Crystal; Space group; Method; net magnetization [T]; Degree of spin polarisation at the Fermi energy [%]; lab value
GdRuSi; P4/nmm; r2SCAN; 1.53; -2; saturation moment per atom = 2.3 μB (CeFeSi type, 4 K, approximate, field-oriented free powder, magnetometry)